DFT results

Sn$_{2}$Ni$_{3}$Sb$_{2}$ (space group C2/m, No. 12), (001) facet, 15.5 Å slab
functional: PBE
average DOS within approximately ±0.2 eV of the Fermi level: 0.496 states/eV per atom

SnSeTe, ultrathin sheet
functional: PBEsol
average DOS within approximately ±0.4 eV of the Fermi level: 0.370 states/eV per atom

titanium orthosilicate (TiSiO$_{4}$) (space group P2, No. 3)
functional: PBE
remark: doubtful
harmonic mean of the directional hole effective masses: 2.212 m0

ZnMg$_{3}$O$_{4}$ (space group Cmmm, No. 65), neutral vacancy on the Zn sublattice, -1% equibiaxial strain in (001) ∥ cubic {110}, supercell size: 32 atoms
functional: PBEsol
average outward relaxation of the first-neighbor shell around the defect: 0.105 Å
maximum atomic displacement in the host lattice: 0.115 Å

SnSb (space group P4/mmm), (100) surface, 18.6 Å film
functional: PET-MAD-S 1.6 (machine-learned potential)
surface energy σ: 0.3 J m-2

GaInSbAs (space group R3m, No. 160), (11-20) facet, 10.8 Å slab
functional: vdW-DF2
calculated bandgap energy: 0.5 eV

Ni$_{3}$Co$_{3}$MoTa (space group Amm2, No. 38)
functional: PBE
average DOS within approximately ±0.4 eV of the Fermi level: 0.790 states/eV per atom

Ti$_{3}$Te$_{4}$ (space group C2/m, No. 12), (001) facet, 18.6 Å slab
functional: PET-OMat-S (machine-learned potential)
surface energy σ: 0.9 J m-2

NiCo$_{4}$Rh$_{2}$ (space group Imm2, No. 44), (100) facet, 5.2 Å slab
functional: PBE
surface energy σ: 2.2 J m-2

K2NiF4-type barium orthoplumbate, (001) facet, 6.6 Å slab
functional: PBE+D3
conduction band minimum below the vacuum level: 2.1 eV

Bi$_{3}$SbTe$_{6}$ (space group Pm, No. 6), ultrathin sheet, 2 monolayers
functional: PBE+D3(BJ)
cleaving energy: 0.5 J m-2

Sn$_{2}$Ge$_{7}$Si (space group Cm, No. 8), neutral vacancy on the Ge sublattice (site 6 of 7), 30-atom simulation cell, with respect to the elemental phases
functional: SCAN
remark: doubtful: it includes the strain energy of another functional's geometry
ΔE$_{f}$: 2.9 eV

Ge$_{2}$BiSb$_{3}$Te$_{8}$ (space group Pm, No. 6), ultrathin sheet, 1L
functional: rev-vdW-DF2
remark: doubtful
valence band maximum below the vacuum level: 4.7 eV

NiPdSi$_{2}$ (space group Pmn2$_{1}$, No. 31), (100) facet, 8.5 Å slab
functional: PET-OMat-S (machine-learned potential)
surface energy σ: 1.4 J m-2

Ge$_{4}$STe$_{3}$ (space group Pm, No. 6), neutral antisite Te on the Ge sublattice (site 4 of 4), 32-atom simulation cell, with respect to the elemental phases
functional: r2SCAN
ΔE$_{f}$: 1.1 eV

La4Pt4Bi3Sb (space group P-43m)
functional: MACE-MPA-0+D3(BJ) (machine-learned potential)
average volume per atom: 27 Å3/atom

SnCdS$_{3}$ (space group R32, No. 155), Sb-on-Sn substitution, 1 out of 6
functional: MACE-MPA-0 (machine-learned potential)
substitutional energy: 0.7 eV

K2SeBr3Cl3 (space group R-3m)
functional: PBE+D3(BJ)
average volume per atom: 29 Å3/atom

TiZrSr$_{2}$O$_{6}$ (space group I4/m, No. 87), (100) facet, 8.4 Å slab
functional: rigid-ion Morse (force field)
surface energy σ: 1.7 J m-2

NbTiHfN$_{3}$ (space group I4mm, No. 107), (110) facet, 6.6 Å slab
functional: PBEsol
surface energy σ: 1.6 J m-2

Ni$_{2}$CoSi$_{6}$ (space group Immm, No. 71), (001) facet, 17.0 Å slab
functional: LDA
remark: doubtful: it includes the strain energy of another functional's geometry
surface energy σ: 1.8 J m-2

Al$_{4}$GaAs$_{5}$ (space group Cm, No. 8)
functional: r2SCAN
calculated largest energy gap near the Fermi level: 1.802 eV
calculated HOMO-LUMO gap: 1.802 eV

NbTi$_{3}$Zr$_{2}$ (space group P-6m2, No. 187)
functional: PBEsol
E$_{f}$: 0.1 eV atom⁻¹

Ba2SrHf3O9 (space group Cmmm)
functional: PBEsol
m$_{e}$*: 0.46 m0